{"compound": "NiRhPt2", "space_group": "P4/mmm", "method": "DFT (r2SCAN)", "spontaneous magnetization [T]": 0.58, "Fermi-level spin polarization [%]": -51}
{"compound": "Y₂TaPt₄Ga₃", "space_group": "P-4m2", "method": "DFT (r2SCAN)", "spontaneous magnetization [T]": 0.039, "Fermi-level spin polarization [%]": 4}
{"compound": "Y₂CuSi", "space_group": "Amm2", "method": "DFT (r2SCAN)", "spontaneous magnetization [T]": 0.046, "Fermi-level spin polarization [%]": 39}
{"compound": "LaSc5In4", "space_group": "P4/mmm", "method": "DFT (r2SCAN)", "spontaneous magnetization [T]": 0.006, "Fermi-level spin polarization [%]": -13}